| compound | case | method | remark | top-contact Schottky barrier for electrons minus that of the stoichiometric contact [eV] |
|---|---|---|---|---|
| polar Pca2_1 Hf<sub>0.5</sub>Zr<sub>0.5</sub>O<sub>2</sub>(001) slab between the O faces of two RuO<sub>2</sub>(100) electrodes shorted together | 8 cation planes thick, ordered alloy, rutile RuO2 strained to fit the film, abrupt single-domain model, polarization counted from cubic fluorite, with 1/2 O removed and 1/2 F added for each outermost cation at its top interface, polarized toward the top interface | LDA on r2SCAN+rVV10 geometries | not checked against measurements; an electrode reconstructed; sensitive to spin in the reference capacitor; the reference film became distorted at an interface | 0.09 |
| polar o-phase (Pca21) Hf<sub>0.5</sub>Zr<sub>0.5</sub>O<sub>2</sub> (111) layer between two grounded Pt (111) contacts | 6 cation planes thick, ordered alloy, fcc Pt strained to fit the film, abrupt single-domain model, polarization counted from cubic fluorite, with Nb in place of all the outermost cations and 1/2 O added for each outermost cation at its top interface, polarized away from the top interface | TASK on r2SCAN+rVV10 geometries | not checked against measurements; an electrode reconstructed; an electrode reconstructed in the reference capacitor | -0.57 |
| a shorted capacitor of wurtzite AlN (0001) between Pt(111) electrodes | 8 cation planes thick, fcc Pt strained to fit the film, abrupt single-domain model, with 1/3 N removed for each outermost cation at its top interface, polarized away from the top interface | PBEsol on r2SCAN+rVV10 geometries | not checked against measurements; an electrode reconstructed; an electrode reconstructed in the reference capacitor | -0.55 |
| orthorhombic (Pca2_1) ZrO<sub>2</sub>(001) ferroelectric capacitor with Mo(110) electrodes at zero bias | 8 cation planes thick, bcc Mo strained to fit the film, abrupt single-domain model, polarization counted from cubic fluorite, with 1/2 O added and 1/2 H added for each outermost cation at its top interface, polarized away from the top interface | LDA on r2SCAN+rVV10 geometries | not checked against measurements | -0.16 |